DFT results

With DFT (r2SCAN), we obtain for FeCoPt2 (P4/mmm) (remark: doubtful: it includes the strain energy of another functional's geometry) a formation energy of -0.3 eV/atom.